DFT results

ScFe2Ga4 (space group I4/mmm), at 2 GPa by r2SCAN meta-GGA -> mean density of states in a window of roughly ±0.2 eV centred on EF 0.391 states/eV per atom, spin polarisation of the electronic states near the Fermi level -26.55 %, maximum local spin moment 2.361 Bohr magnetons
AuAgGa2 (space group No. 63) by r2SCAN+SOC -> mean density of states in a window of roughly ±0.2 eV centred on EF 0.293 states/eV per atom
Rh7Au (space group No. 225) by DFT (PBEsol) -> mean density of states in a window of roughly ±0.2 eV centred on EF 1.562 states/eV per atom, shear modulus (VRH average) 132.1 GPa, Hill-averaged Young's modulus 341.8 GPa, elastic constant C11 404.6 GPa, elastic constant C12 212.0 GPa, elastic constant C44 163.2 GPa
Mg2PtPd3 (space group No. 65), under biaxial strain of +1.5% in the (001) plane by r2SCAN meta-GGA -> mean density of states in a window of roughly ±0.2 eV centred on EF 0.392 states/eV per atom, ΔE vs. the undeformed cell 1.862 meV atom⁻¹, ⟨σ∥⟩ (tension positive) 1.378 GPa
MnRhCoGe (space group No. 216) by AM05 -> mean density of states in a window of roughly ±0.2 eV centred on EF 0.308 states/eV per atom, ⟨vF⟩ 5.398 10⁵ m/s, spin polarisation of the electronic states near the Fermi level 71.83 %, maximum local spin moment 3.249 Bohr magnetons
YFe2GeP (space group No. 107) by TPSS -> mean density of states in a window of roughly ±0.2 eV centred on EF 0.547 states/eV per atom
LaIrPd (space group Imma), +4.5% biaxial strain in the (001) plane by rMS-RPBEl -> mean density of states in a window of roughly ±0.2 eV centred on EF 0.615 states/eV per atom
CaWMnP2 (space group No. 119), uniaxial ε_[100] = +2%, ε⊥ = 0 by r2SCAN meta-GGA -> mean density of states in a window of roughly ±0.2 eV centred on EF 0.521 states/eV per atom, spin polarisation of the electronic states near the Fermi level -0.20 %, maximum local spin moment 3.231 Bohr magnetons
Ca2Ni3As (space group No. 166) by DFT-LDA -> mean density of states in a window of roughly ±0.2 eV centred on EF 0.558 states/eV per atom
AuSbTe2 (space group No. 65) by r2SCAN meta-GGA -> mean density of states in a window of roughly ±0.2 eV centred on EF 0.462 states/eV per atom
TaMoIr2Co4 (space group No. 38) by r2SCAN meta-GGA -> mean density of states in a window of roughly ±0.2 eV centred on EF 0.440 states/eV per atom, spin polarisation of the electronic states near the Fermi level -7.36 %, shear modulus (VRH average) 140.0 GPa, Hill-averaged Young's modulus 356.2 GPa, maximum local spin moment 1.238 Bohr magnetons, VRH Poisson's ratio 0.273
Sc2Ag (space group No. 139) by AM05 -> mean density of states in a window of roughly ±0.2 eV centred on EF 1.881 states/eV per atom, ⟨vF⟩ 1.966 10⁵ m/s
MgSc2Ir (space group P4/mmm), +1% biaxial strain in the (110) plane by r2SCAN meta-GGA -> mean density of states in a window of roughly ±0.2 eV centred on EF 0.527 states/eV per atom, ⟨vF⟩ 4.443 10⁵ m/s, ΔE vs. the undeformed cell 1.148 meV atom⁻¹, ⟨σ∥⟩ (tension positive) 1.013 GPa
Sr2Zn3Al (space group No. 187), under biaxial strain of +2% in the (11-20) plane by DFT (PBEsol) -> mean density of states in a window of roughly ±0.2 eV centred on EF 0.652 states/eV per atom, ⟨σ∥⟩ (tension positive) 1.491 GPa
YZnIn (space group P-6m2) by HSE06 hybrid DFT -> mean density of states in a window of roughly ±0.2 eV centred on EF 0.469 states/eV per atom, ⟨vF⟩ 7.119 10⁵ m/s
Co2TiSi2 (space group No. 139) by WC -> mean density of states in a window of roughly ±0.2 eV centred on EF 0.549 states/eV per atom
MnFe5PtCo (space group Amm2), at 2.5 GPa by r2SCAN meta-GGA -> mean density of states in a window of roughly ±0.2 eV centred on EF 0.400 states/eV per atom, spin polarisation of the electronic states near the Fermi level -25.39 %, maximum local spin moment 3.224 Bohr magnetons
Cr2B3 (space group Cmcm), +0.5% uniaxial strain along [010] by BEEF-vdW -> mean density of states in a window of roughly ±0.2 eV centred on EF 0.664 states/eV per atom, ΔE vs. the undeformed cell 0.255 meV atom⁻¹, axial stress under uniaxial loading (tensile positive) 2.594 GPa
Sc4SbTe4 (space group C2/m), +2% uniaxial strain along [001], other dimensions held by HISS -> mean density of states in a window of roughly ±0.2 eV centred on EF 0.256 states/eV per atom, ΔE vs. the undeformed cell 2.661 meV atom⁻¹, axial stress under uniaxial loading (tensile positive) 1.496 GPa
Pd4Ge (space group No. 2) by optPBE-vdW -> mean density of states in a window of roughly ±0.2 eV centred on EF 0.501 states/eV per atom
Ga2B2As3Sb (space group No. 156) by DFT (PBEsol) -> mean density of states in a window of roughly ±0.2 eV centred on EF 0.193 states/eV per atom, shear modulus (VRH average) 36.86 GPa, Hill-averaged Young's modulus 95.94 GPa, elastic constant C11 115.8 GPa, elastic constant C12 55.10 GPa, elastic constant C13 52.14 GPa
Y2Zn2Cd (space group P4/mbm) by r2SCAN+rVV10 (remark: doubtful) -> mean density of states in a window of roughly ±0.2 eV centred on EF 0.730 states/eV per atom
Ta2Zn3Al3 (space group No. 47), lattice fixed to that of Hf2Zn3Al3 by MS-B86bl -> mean density of states in a window of roughly ±0.2 eV centred on EF 0.361 states/eV per atom
Mn4CoAl5 (space group No. 123), under biaxial strain of -0.5% in the (001) plane by r2SCAN meta-GGA -> mean density of states in a window of roughly ±0.2 eV centred on EF 0.456 states/eV per atom, spin polarisation of the electronic states near the Fermi level -35.09 %, maximum local spin moment 2.831 Bohr magnetons, ΔE vs. the undeformed cell 0.487 meV atom⁻¹, ⟨σ∥⟩ (tension positive) -1.032 GPa
Gd2Rh3Al (space group No. 166), pressure: 7.5 GPa by r2SCAN meta-GGA -> mean density of states in a window of roughly ±0.2 eV centred on EF 0.407 states/eV per atom, spin polarisation of the electronic states near the Fermi level 11.63 %, maximum local spin moment 7.114 Bohr magnetons
CdNi4Ga3 (space group No. 166) by vdW-DF-cx -> mean density of states in a window of roughly ±0.2 eV centred on EF 0.439 states/eV per atom
MnPt2Al (space group Cmmm) by DFT (PBEsol) (remark: not the ground state) -> mean density of states in a window of roughly ±0.2 eV centred on EF 0.427 states/eV per atom, ⟨vF⟩ 4.518 10⁵ m/s, spin polarisation of the electronic states near the Fermi level -14.37 %, maximum local spin moment 3.613 Bohr magnetons, orbital moment of the most magnetic element 0.047 Bohr magnetons
Ti2Rh2CoCuAl2 (space group P-4m2) by PBEsol+SOC -> mean density of states in a window of roughly ±0.2 eV centred on EF 0.643 states/eV per atom, maximum local spin moment 0.924 Bohr magnetons, largest single-atom μ_orb (magnitude) 0.035 Bohr magnetons
Rh2AgGe (space group No. 225) by DFT-LDA -> mean density of states in a window of roughly ±0.2 eV centred on EF 0.423 states/eV per atom, ⟨vF⟩ 4.834 10⁵ m/s
Y2Zn2In (space group P4/mbm) by r2SCAN meta-GGA (remark: doubtful) -> mean density of states in a window of roughly ±0.2 eV centred on EF 0.616 states/eV per atom
Al5SiS4 (space group No. 87), pressure: 8 GPa by HSE06 hybrid DFT -> mean density of states in a window of roughly ±0.2 eV centred on EF 0.220 states/eV per atom
MoRh (space group No. 123) by DFT (PBEsol) -> mean density of states in a window of roughly ±0.2 eV centred on EF 0.512 states/eV per atom, ⟨vF⟩ 7.329 10⁵ m/s